{"compound": "a free-standing (100) film of 6 cation layers cut from polar orthorhombic (Pca21) Hf0.5Zr0.5O2", "system": "polar axis c, Hf and Zr in alternate planes, 1×2 cell, bare, doped with 1 Be for Hf and 1 O vacancy per 51 Å² cell, dopants in the second cation layer at the face with the lower vacuum level before doping", "method": "r2SCAN on r2SCAN+rVV10 geometries", "remark": "the same calculation in r2SCAN+rVV10 missed its lab check; the doped film is only metastable; the doped film is only metastable with the dopants in the middle; includes a rearrangement of a face with the dopants in the middle", "energy change on moving Be from the film's middle to the site, negative if favorable [eV per Be]": -1.767}